First-principles data

Li2Ni5O7 (space group C2/m, #12)
functional: r²SCAN
volume: 9 Å³/atom

Y2SeCl2 (space group R-3m, #166)
functional: r2SCAN+rVV10
volume: 25 Å³/atom

W6Co6Si (space group R-3m, #166)
functional: r²SCAN
formation energy: -0.1 eV/atom

BaFeON (space group P31), double counting: following, kelvin: 600
functional: PBEsol+DMFT at 600 K
magnetic ions' share of the states at the poorer edge of the gap by DMFT, taken as 0 if there is no gap or a wide band sets it: 39 %

Na3PtAu2 (space group Cmcm, #63)
functional: r²SCAN
formation energy: -0.3 eV/atom

V3O2N (space group P4/mmm)
functional: GGA-PBE
formation energy: -1.6 eV/atom

LuPtAuIn (space group F-43m, #216)
functional: GGA-PBE
formation energy: -0.8 eV/atom

Ti2GaC MAX phase (space group P63/mmc, #194)
functional: r²SCAN
formation energy: -0.9 eV/atom

KCr3As3 (space group P21/m, #11)
functional: r²SCAN
net magnetic moment: 0.0 μB/atom

Na4TeO5 (space group P-1, #2)
functional: r²SCAN
density: 4.10 g/cm³
energy above competing phases: -80 meV/atom
cohesive energy: 3.78 eV/atom

Tl4BaSnTe4 (space group R-3m, #166)
functional: r2SCAN+rVV10
calculated band gap: 0.7 eV

Rb2Bi2(SeO3)3F2 (space group Cm, #8)
functional: r2SCAN+rVV10
net magnetic moment: 0.0 μB/atom